N_O defect in melt-quenched amorphous InGaZnO4 (quench rate: 270 K/ps), at an O site originally bonded to Zn at 1.87 Å, Zn at 1.98 Å, In at 2.08 Å, In at 2.22 Å
functional: HISS
remark: a learned potential made the glass; not checked against measurements, and a related check on crystals missed; one site in one model
reaction energy for filling the oxygen vacancy with ½N2 (charge state 0 → -1, Fermi level at the CBM, negative if favorable): -0.57 eV
reaction energy for filling the oxygen vacancy with ½N2 (charge state +2 → -1, Fermi level at the CBM, negative if favorable): -2.05 eV